With PBE, we obtain for PtCoGeSi in P2_1 an average distance from the Co site to its 12 nearest neighbors of 2.677 angstrom.
With LDA, we obtain for Co5Pt3Ni2 in P2/m an average distance from the Co site to its 12 nearest neighbors of 2.548 angstrom.